DFT results

compound & system & theory & remark & result \\
\hline
Cl at a Ru site of the [-111] Σ7 (321) symmetric tilt grain boundary in RuAl with the CsCl structure & areal solute density 1/1.00 nm⁻² & PBEsol & not checked against measurements & segregation energy from a substitutional site in bulk RuAl (negative if bound) (most stable site) -1.64 eV \\
Co replacing Al at the coincidence heterointerface of RuAl(110) and the Ti-terminated (111) face of TiN & interfacial solute density of one atom per 1.64 nm², 13:21 surface cells in coincidence at 11.3°, TiN side strained by 1.7% and -1.2% & r²SCAN & not checked against measurements; an idealized interface, with no sites tried inside the TiN & segregation energy from a substitutional site in bulk RuAl (negative if bound) (most stable site) -0.28 eV \\
P substituting for Al at the metastable form of the coincidence interface of RuAl(110) with O-terminated α-quartz SiO2(0001) & substituting for Al 2.7 Å from the interface plane, one solute atom per 1.26 nm², matched at 10:6 surface cells, rotated by 0°, SiO2 strained by 1.1% and -1% & r²SCAN & not checked against measurements; an idealized interface, with no sites tried inside the SiO2; the partner has distorted; the clean interface may be only metastable; may not be fully relaxed; the host has moments that may be an artifact; the interface was relaxed in a higher electronic state & segregation energy from a substitutional site in bulk RuAl (negative if bound) -0.08 eV \\
P substituting for Ru at the coincidence interface of RuAl(110) with Ta-terminated WC-type TaN(0001) & substituting for Ru 3.4 Å from the interface plane, one solute atom per 1.51 nm², matched at 6:10 surface cells, rotated by 24.7°, TaN strained by 1.6% and -0.5% & r²SCAN & not checked against measurements; an idealized interface, with no sites tried inside the TaN; a lower, rearranged form isn't counted & segregation energy from a substitutional site in bulk RuAl (negative if bound) -0.29 eV \\